Simulation summary

PBE gives tetragonal mercury indium gallium telluride (HgInGaTe4) (I-4, tetragonal) a hole mass (harmonic mean over directions) of 0.164 m_e, a shear modulus (Hill average) of 12.82 GPa, a Young's modulus (Hill average) of 32.28 GPa, an elastic constant C11 of 33.01 GPa and an elastic constant C12 of 13.20 GPa.
optB88-vdW gives monoclinic ordered PdGe0.5Si0.5 (P21/m, monoclinic) (+2.4% (001) biaxial strain) a density of states within about 0.2 eV of the Fermi level of 0.242 states/eV per atom.
r²SCAN+D3(BJ) predicts that rhombohedral AlGaNAs (R3m, rhombohedral) has a density of states within about 0.2 eV of the Fermi level of 0.317 states/eV per atom and a mean Fermi velocity of 6.739 10⁵ m/s.
rev-vdW-DF2 gives HfBr4 (P-43m) a volume of 37.8 Å³/atom.
LDA predicts that hexagonal zirconium carbide (Zr3C) (P6322, hexagonal) has a lowest optical phonon at the zone centre (negative if imaginary) of 58.10 cm⁻¹.
HSE06 gives monoclinic SiO2 (C2/c, monoclinic) (+0.8% (010) biaxial strain) a calculated band gap of 7.27 eV. In experiments on unstrained SiO2 (quartz, P3121), the band gap is 9.0 eV (approximate).
PBE gives monoclinic calcium scandium vanadium oxide (Ca2ScVO6) (P21/c, monoclinic) a density of 3.811 g/cm³, a mean distance to the nearest neighbour of 1.998 Å, a lattice constant a of 7.789 Å, a lattice constant b of 5.435 Å, a lattice constant c of 5.600 Å and a β of the conventional cell of 90.51 °.
optB88-vdW gives hexagonal ordered Ta0.5Nb0.5Te2 (P-6m2, hexagonal) ((0001)-plane biaxial strain: +2%, cell clamped out of plane) a density of states within about 0.2 eV of the Fermi level of 1.010 states/eV per atom.
SCAN gives rhombohedral TiTa intermetallic (R-3m, rhombohedral) a density of states within about 0.2 eV of the Fermi level of 1.412 states/eV per atom and a mean Fermi velocity of 4.364 10⁵ m/s.
HSE06@PBE predicts that kyawthuite (BiSbO4) (C2/c) (+2% biaxial strain in the (001) plane, other dimensions held) (remark: doubtful: the k-points may have missed a band edge, or a crossing of bands) has a calculated band gap of 4.00 eV.
r2SCAN predicts that perovskite CsCdF3 ([001] axis strained uniaxially by +3.6%) has a mean electron effective mass of 0.42 m_e.
LDA predicts that VNb2GeSi5 (I4mm) (at 6 GPa) has a volume of 13.6 Å³/atom.